CaYPd2Ga2 intermetallic in P-3m1
functional: r2SCAN
Vzz(Pd): 9.85 ×10²¹ V/m²
electric field gradient asymmetry η at the palladium nucleus: 0.00
size of the Pd NMR quadrupolar coupling CQ: 157 MHz
highest nuclear quadrupole resonance frequency of palladium: 47.1 MHz
Vzz(Ga): 14.3 ×10²¹ V/m²
electric field gradient asymmetry η at the gallium nucleus: 0.00

sodium copper indium telluride NaCuIn2Te4 in I-4
functional: r2SCAN+rVV10 shifted to the HSE06 gap
ordinary refractive index at 589 nm: 3.49
refractive index along the c axis at 589 nm: 3.35